DFT results

polar orthorhombic (Pca21) HfO2 with Tm on 6.25% of the cation sites and compensating vacancies on 1.56% of the O sites (stress-free, one quasi-random Hf30Tm2O63 cell) was studied in r2SCAN+rVV10, where its effective coordination number of Tm equals 6.3, its mean bond length of Tm equals 2.235 Å, its effective coordination number of Hf equals 6.7, its mean bond length of Hf equals 2.129 Å, its effective coordination number of O equals 3.4 and its mean bond length of O equals 2.132 Å.